With SOGGA, we obtain for CaLiScIn intermetallic in F$\bar{4}$3m, cubic an energy of formation of -0.23 eV per atom. Calculations on Zn$_2$HgSTe$_2$ in Imm2, orthorhombic with Stillinger-Weber (force field) yield a bulk modulus of 62 GPa. Calculations on monoclinic Cu$_2$SiS$_3$ (-1.5% biaxial strain parallel to (001)) with DFT (r2SCAN) yield a lowest optical phonon at the zone centre (negative if imaginary) of 71.76 cm⁻¹, a mean electronic relative permittivity of 8.019 and a long-wavelength refractive index (mean over directions) of 2.832. With BLYP, we obtain for LaCoBN in P4/nmm, tetragonal a volume of 13.5 Å³ per atom.